According to HISS, the (001) surface plane of Pd<sub>8</sub>AuIn<sub>2</sub> intermetallic (#12) (d<sub>slab</sub> = 12.1 Å) has an electronic DOS in a window of about ±0.2 eV centered on the Fermi energy of 0.298 states/eV per atom.